compound & space group & system & method & remark & mean outward relaxation of the nearest neighbours around the defect [Å] & maximum atomic displacement in the host lattice [Å] \\
\hline
SrBi$_{2}$O$_{6}$ & P$\bar{3}$1m & neutral vacancy on the Bi sublattice, 27-atom supercell & DFT (r2SCAN) & - & 0.010 & 0.922 \\
Pb8S7Se & Cmmm & neutral Pb-on-S antisite (site 1 of 3), 32-atom cell & DFT-PBEsol & - & 0.116 & 0.141 \\
La2Rh4AlGe3 & P-4m2 & neutral Ge vacancy (4-fold site), 30-atom cell & DFT (r2SCAN) & - & -0.652 & 0.654 \\
ZrTiSi$_{2}$Se$_{2}$ & P4mm & neutral vacancy on the Ti sublattice, 48-atom supercell & DFT (r2SCAN) & - & 0.005 & 0.095 \\
VS & P$\bar{6}$m2 & neutral vacancy on the vanadium sublattice, 36-atom supercell & DFT (r2SCAN) & - & -0.002 & 0.034 \\
AgRhF$_{5}$ & C2/c & neutral vacancy on the F sublattice (site 1 of 3), 28-atom supercell & DFT (r2SCAN) & - & -0.482 & 1.078 \\
Zr$_{2}$Ti$_{6}$Si$_{7}$Ge & Cm & neutral vacancy on the Ti sublattice (site 5 of 5), 32-atom supercell & DFT (r2SCAN) & - & -0.038 & 0.070 \\
Hf$_{6}$PtSn & Pm$\bar{3}$ & neutral vacancy on the Pt sublattice, 32-atom supercell & DFT (r2SCAN) & - & 0.084 & 0.089 \\
Y3RhSi3 & P-1 & neutral Si vacancy (next to 3 Rh, 1 Si and 5 Y), 28-atom cell & DFT (r2SCAN) & - & 0.043 & 0.345 \\
Ag$_{2}$Cu$_{3}$ & P4$_{2}$/m & neutral vacancy on the Ag sublattice, 30-atom supercell & DFT (r2SCAN) & - & -0.068 & 0.123 \\
Y$_{2}$MnCuC & P4/mmm & neutral antisite Cu on the Mn sublattice, 30-atom supercell & DFT (r2SCAN) & not the ground state & -0.015 & 0.036 \\
Ni6In2SnSb & P-6m2 & neutral Ni vacancy (next to 3 In, 5 Ni and 3 Sn), 30-atom cell & DFT (r2SCAN) & - & 0.023 & 0.128 \\
V$_{4}$PS$_{8}$ & F$\bar{4}$3m & neutral vacancy on the vanadium sublattice, 26-atom supercell & DFT-PBEsol & - & 0.003 & 0.172 \\
La$_{6}$In$_{2}$O & Fm$\bar{3}$m & neutral vacancy on the In sublattice, 36-atom supercell & DFT (r2SCAN) & - & 0.031 & 0.127 \\
SiGe & R3m & neutral antisite Si on the Ge sublattice (site 4 of 8), 48-atom supercell & DFT (r2SCAN) & - & -0.034 & 0.035 \\
SbGaTe$_{3}$ & P$\bar{1}$ & neutral vacancy on the Te sublattice (site 1 of 3), 30-atom supercell & r2SCAN+D3(BJ) & - & 0.166 & 1.605 \\